## NiYP$_{2}$ [I$\bar{4}$m2]
r²SCAN results
shear modulus μ: 86 GPa
Young's modulus E: 211 GPa

## RuCo$_{2}$Mn$_{3}$As$_{3}$ [Amm2]
r²SCAN results
shear modulus μ: 57 GPa
Young's modulus E: 149 GPa